Computed values

TlInF3 (I4/mmm) | r²SCAN+rVV10 | volume per atom: 18.2 A^3/atom
Ag3TeSe2SF (Cm) | DFT (PBEsol) | volume per atom: 24.6 A^3/atom